First-principles data

compound; symmetry; functional; result; measured
orthorhombic LuFeC₂; Amm2; PBEsol; volume 11.1 Å³ per atom; -
monoclinic FeTe; C2/m; r²SCAN+rVV10; formation energy -0.06 eV per atom; -
CuCo3O4; P-3m1; r²SCAN+U; formation energy -1.07 eV per atom; -
Mg2SiO4; P-3m1; r2SCAN; "density 3.20 g/cm³; energy above competing phases 66 meV/atom; cohesive energy 5.79 eV/atom"; Mg2SiO4 (Pnma): density 3.2 g/cm³ (theoretical density)
orthorhombic ScNiIr₅SnB; Imm2; r2SCAN; "shear modulus 113 GPa; Young's modulus 296 GPa"; -
monoclinic K₃Mn₅Al₂Ge₂O₁₈; P2₁; r²SCAN+rVV10; bulk modulus 75 GPa; -
Cu2V2O7; P-1; r²SCAN+U; theoretical least direct gap 2.11 eV; -
cubic Ti₃Mn₃O; Fd3̄m; r2SCAN; bulk modulus 128 GPa; -
HfP; P63/mmc; r²SCAN+rVV10; formation energy -1.37 eV per atom; -
CsRbTe; P-62m; PBEsol; density 4.07 g/cm³; -
Sc6Mn3Ni7Ga2; C2/m; LDA; twist of the spin spiral, by the generalised Bloch theorem 0 ° per nm; -
orthorhombic Ba₂ZrO₃; Immm; r2SCAN; magnetic moment 0.00 μB per atom; -